formula	space group	case	functional	remark	result	experiment
orthorhombic AgCuO<sub>4</sub>	No. 38	at a pressure of 7.5 GPa	DFT-r2SCAN	-	density of states within about 0.2 eV of the Fermi level 0.673 states/eV per atom	-
rocksalt titanium nitride	-	(001) in-plane biaxial strain of +1.5%, no out-of-plane cell relaxation	DFT (LDA)	-	density of states within about 0.2 eV of the Fermi level 0.424 states/eV per atom; mean Fermi velocity 7.010 10⁵ m/s	-
trigonal Sn<sub>3</sub>Si	No. 156	-	DFT-PBE	-	density of states within about 0.2 eV of the Fermi level 0.091 states/eV per atom	-
InBNAs	P3m1	at 2 GPa	r²SCAN+rVV10	-	density of states within about 0.2 eV of the Fermi level 0.360 states/eV per atom	-
Au2NiSn	F-43m	-	DFT-PBEsol	-	density of states within about 0.2 eV of the Fermi level 0.535 states/eV per atom; mean Fermi velocity 6.515 10⁵ m/s	-
trigonal CaAgGaSb<sub>2</sub>	No. 156	under biaxial strain of +1% in the (10-10) plane	PBE+SOC	-	density of states within about 0.2 eV of the Fermi level 0.282 states/eV per atom	-
hexagonal Cd<sub>2</sub>AsF	No. 187	-	PBEsol+D3(BJ)	-	density of states within about 0.2 eV of the Fermi level 0.131 states/eV per atom	-
cubic rubidium hexabromoantimonate(IV) (Rb<sub>2</sub>SbBr<sub>6</sub>)	No. 225	under biaxial strain of -1% in the (001) plane	RPBE	-	density of states within about 0.2 eV of the Fermi level 0.326 states/eV per atom	-
B2 cobalt aluminide	No. 221	-	DFT-r2SCAN	-	density of states within about 0.2 eV of the Fermi level 0.360 states/eV per atom; mean Fermi velocity 3.275 10⁵ m/s; shear modulus (Hill average) 134.1 GPa; Young's modulus (Hill average) 328.7 GPa; elastic constant C11 333.2 GPa; elastic constant C12 132.6 GPa	Young's modulus = 300 GPa (B2, 250 K)
hexagonal gallium telluride	No. 194	-	DFT (LDA)	-	density of states within about 0.2 eV of the Fermi level 0.019 states/eV per atom; shear modulus (Hill average) 18.16 GPa; Young's modulus (Hill average) 45.28 GPa; elastic constant C11 78.91 GPa; elastic constant C12 22.65 GPa; elastic constant C13 12.15 GPa	-
h-TiAl<sub>2</sub>	-	[100] axis strained uniaxially by -1.2%	WC	-	density of states within about 0.2 eV of the Fermi level 0.436 states/eV per atom	-
orthorhombic Ti<sub>2</sub>CuAl	No. 65	at a pressure of 6 GPa	DFT-PBEsol	-	density of states within about 0.2 eV of the Fermi level 1.000 states/eV per atom; mean Fermi velocity 3.116 10⁵ m/s	-
tetragonal sodium zinc antimonide (NaZnSb)	No. 129	-	DFT (LDA)	doubtful	density of states within about 0.2 eV of the Fermi level 0.122 states/eV per atom	-
MnNbSi2	P21	+0.8% uniaxial strain along [010]	DFT-PBEsol	-	density of states within about 0.2 eV of the Fermi level 0.676 states/eV per atom; spin polarisation near the Fermi level 0.75 %; largest spin moment on one atom 1.073 μB; energy relative to the unstrained cell 0.784 meV/atom; uniaxial stress, positive in tension 2.225 GPa	-
trigonal GaAl<sub>2</sub>	No. 164	[0001] axis strained uniaxially by +3%	DFT-r2SCAN	-	density of states within about 0.2 eV of the Fermi level 0.359 states/eV per atom; mean Fermi velocity 14.96 10⁵ m/s; energy relative to the unstrained cell 6.380 meV/atom; uniaxial stress, positive in tension 3.604 GPa	-
Pd4Co2Si3	Amm2	spins ferromagnetic	DFT-r2SCAN	-	density of states within about 0.2 eV of the Fermi level 0.406 states/eV per atom; spin polarisation near the Fermi level -41.69 %; largest spin moment on one atom 1.028 μB	-